## hexagonal SrCdSi (space group P6_3/mmc)
DFT (PBEsol) results
elastic constant C33: 48.55 GPa
elastic constant C44: 34.08 GPa
Poisson's ratio (Hill average): 0.210
longitudinal speed of sound in a polycrystal: 4.333 km/s
transverse speed of sound in a polycrystal: 2.627 km/s
elastic Debye temperature: 293.5 K

## hexagonal Ti4Ga3 (space group P6/mmm)
hybrid DFT (HSE06) results
elastic constant C33: 244.6 GPa
elastic constant C44: 107.3 GPa
Poisson's ratio (Hill average): 0.177
longitudinal speed of sound in a polycrystal: 6.703 km/s
transverse speed of sound in a polycrystal: 4.200 km/s
elastic Debye temperature: 551.3 K

## WFe5 (space group P-62m)
DFT (PBEsol) results
elastic constant C33: 617.3 GPa
elastic constant C44: 165.8 GPa
Poisson's ratio (Hill average): 0.279
longitudinal speed of sound in a polycrystal: 6.743 km/s
transverse speed of sound in a polycrystal: 3.736 km/s
elastic Debye temperature: 559.9 K

## trigonal La3As2Bi (space group P-3m1)
DFT (r2SCAN) results
elastic constant C33: 99.76 GPa
elastic constant C44: 50.09 GPa
Poisson's ratio (Hill average): 0.250
longitudinal speed of sound in a polycrystal: 4.093 km/s
transverse speed of sound in a polycrystal: 2.363 km/s
elastic Debye temperature: 246.0 K

## hexagonal Mg3Ir2RhSn3 (space group P-62m)
DFT (PBEsol) results
elastic constant C33: 123.1 GPa
elastic constant C44: 59.11 GPa
Poisson's ratio (Hill average): 0.314
longitudinal speed of sound in a polycrystal: 4.437 km/s
transverse speed of sound in a polycrystal: 2.310 km/s
elastic Debye temperature: 295.5 K

## Pb3ZnS3Te (space group R3m)
BLYP results
remark: doubtful: it relaxed to a cell whose proportions differ from the given one's by over 8%
elastic constant C33: 10.83 GPa
elastic constant C44: 7.97 GPa
Poisson's ratio (Hill average): 0.355
longitudinal speed of sound in a polycrystal: 2.111 km/s
transverse speed of sound in a polycrystal: 1.000 km/s
elastic Debye temperature: 103.2 K

## Sc2TiPtN (space group P4/mmm)
DFT (PBEsol) results
elastic constant C33: 331.4 GPa
elastic constant C44: 67.94 GPa
Poisson's ratio (Hill average): 0.287
longitudinal speed of sound in a polycrystal: 5.923 km/s
transverse speed of sound in a polycrystal: 3.237 km/s
elastic Debye temperature: 435.0 K

## tetragonal Rb2AsF5 (space group I4mm)
DFT (LDA) results
elastic constant C33: 37.92 GPa
elastic constant C44: 10.01 GPa
Poisson's ratio (Hill average): 0.324
longitudinal speed of sound in a polycrystal: 3.048 km/s
transverse speed of sound in a polycrystal: 1.554 km/s
elastic Debye temperature: 200.0 K

## tetragonal BiPO4 (space group I4_1/a)
DFT (PBEsol) results
elastic constant C33: 196.7 GPa
elastic constant C44: 37.55 GPa
Poisson's ratio (Hill average): 0.397
longitudinal speed of sound in a polycrystal: 5.195 km/s
transverse speed of sound in a polycrystal: 2.150 km/s
elastic Debye temperature: 319.1 K

## trigonal NbWSe2Te2 (space group P3m1)
rVV10 results
elastic constant C33: 55.51 GPa
elastic constant C44: 12.38 GPa
Poisson's ratio (Hill average): 0.258

## HfAuAl (space group P63/mmc)
DFT (PBEsol) results
elastic constant C33: 141.6 GPa
elastic constant C44: 65.19 GPa
Poisson's ratio (Hill average): 0.325
longitudinal speed of sound in a polycrystal: 4.146 km/s
transverse speed of sound in a polycrystal: 2.113 km/s
elastic Debye temperature: 270.9 K

## rhombohedral Ga2TeSe (space group R3m)
rev-vdW-DF2 results
elastic constant C33: 31.05 GPa
elastic constant C44: 8.65 GPa
Poisson's ratio (Hill average): 0.254